Computed values

With r²SCAN, we obtain for Zr5TaGe4 [P4/m] a calculated band-gap energy of 0.00 eV.
With HSE, we obtain for Cu$_{2}$GdHoO$_{2}$S$_{2}$ [P4mm, no. 99] (remark: 4f levels left out) a calculated band-gap energy of 2.70 eV.
Calculations on La2Ni2O5 [P42/m] with HSE yield a calculated band-gap energy of 3.31 eV.
Calculations on F$_{6}$Ge$_{2}$Zn [C2/c, no. 15] with HSE yield a calculated band-gap energy of 5.43 eV.
Calculations on C10H12AgN7O3 [P-1] with HSE yield a calculated band-gap energy of 3.79 eV.
Calculations on BiLi$_{2}$NpSe$_{4}$ [P2/m, no. 10] with HSE yield a calculated band-gap energy of 1.42 eV.
Calculations on Fe$_{2}$MnPt$_{5}$ [Cmmm, no. 65] with r²SCAN yield a calculated band-gap energy of 0.00 eV.
With r²SCAN, we obtain for Ag$_{3}$RhSn$_{4}$Sr$_{2}$ [P$\bar{4}$m2, no. 115] a calculated band-gap energy of 0.00 eV.